First-principles data

## ferrous sulfate (Cmcm, no. 63), lattice parameters set to FeSeO$_4$ values
PBEsol results
remark: doubtful
density of states within about 0.4 eV of the Fermi level: 0.446 states/eV per atom
spin polarisation near the Fermi level: -28.24 %

## Pt$_4$SSe$_4$Te$_3$ (Cm, no. 8), +2.4% equibiaxial strain in (001)
PBE+D3(BJ) results
density of states within about 0.4 eV of the Fermi level: 0.321 states/eV per atom
energy relative to the unstrained cell: 9.884 meV/atom
mean in-plane stress, positive in tension: 2.990 GPa

## VTa$_3$Se$_{10}$ (Pm, no. 6), at 5 gigapascals
r2SCAN results
density of states within about 0.4 eV of the Fermi level: 0.404 states/eV per atom

## VHf$_3$O$_8$ (Cmmm, no. 65)
PBEsol results
remark: doubtful
density of states within about 0.4 eV of the Fermi level: 0.211 states/eV per atom
spin polarisation near the Fermi level: 99.88 %

## V6CN5 (P2/m), +1% biaxial strain in the (001) plane
r2SCAN results
density of states within about 0.4 eV of the Fermi level: 0.787 states/eV per atom
energy relative to the unstrained cell: 3.220 meV/atom
mean in-plane stress, positive in tension: 5.855 GPa

## SnPb4Si (P3m1)
PBE results
density of states within about 0.4 eV of the Fermi level: 0.288 states/eV per atom

## Mn$_2$Ca$_2$N (P4/mmm, no. 123), +0.5% equibiaxial strain in (001)
PBE results
density of states within about 0.4 eV of the Fermi level: 0.807 states/eV per atom
energy relative to the unstrained cell: 0.372 meV/atom
mean in-plane stress, positive in tension: 0.510 GPa

## bct tin (I4/mmm, no. 139)
r2SCAN results
density of states within about 0.4 eV of the Fermi level: 0.524 states/eV per atom
highest zone-centre vibration of the computed cell: 86.92 cm⁻¹